Within Boltzmann equation in the hybrid HSE06, KPt4O8 (C2/m) (remark: without scattering by spins) is found to have a ratio of the best direction's lattice thermal conductivity to the worst's at 300 K by the Boltzmann equation in HSE06 of 44.15, a lattice thermal conductivity in its worst direction at 300 K by the Boltzmann equation in HSE06 of 0.72 W/(m K) and a mean lattice thermal conductivity in HSE06 at 300 K of 18.9 W/(m K).